Within PBEsol, Zr3WSe6 in R-3 is found to have an E_f of -1.07 eV atom⁻¹. NbVReMoB4 in Amm2 (+0.5% biaxial strain in the (100) plane) was studied in PBEsol, where its average volume per atom equals 10.1 A^3/atom. Within MACE-MPA-0 (machine-learned potential), Ba2IrCuO6 in I4/m (+1% biaxial strain in the (100) plane) is found to have an energy difference ΔE with respect to the unstrained lattice of 1.244 meV per atom and a ⟨σ∥⟩ (tension positive) of 1.389 GPa. scheelite SrWO4 (-1.2% biaxial strain in the (110) plane) was studied in PET-OMAD-S (machine-learned potential), where its average volume per atom equals 14.2 A^3/atom.